Calculated properties

* ZrSnGeSiO8 (space group Pm): DFT (PBEsol) (remark: doubtful: the cell and its end members may not have kept one structure) energy of mixing from Sn2GeSiO8 and Zr2GeSiO8 in the P2/m structure -0.520 meV/atom